According to r2SCAN ΔSCF on r2SCAN+rVV10 geometries, a surface Si atom (bonded to O and 2 Si, and to O of the adsorbate; 1.4 Å below the adsorbate-free surface's top heavy atom) beside reacted Co(CO)3(NO) (turned into C3HCoNO4 (with H from the slab, on Si)) on OH/H-terminated Si(100)-(2×1) (one of each per dimer, all OH on the same side of the dimer row) (adsorbate coverage of 0.85 per nm²) (remark: its lab check passed, but had no case like this; the surface is metastable, as it has a lower form; other products may be lower) has a Si 2p3/2 binding energy (referenced to the vacuum level of the adsorbate-free surface, calibrated to one measured line) of 105.19 eV, a Si 2p3/2 core-level shift with respect to the substrate line of 1.62 eV, an initial-state Si 2p3/2 chemical shift referenced to the substrate signal of 0.91 eV and a final-state component of the Si 2p3/2 CLS (referenced to the substrate line) of 0.71 eV.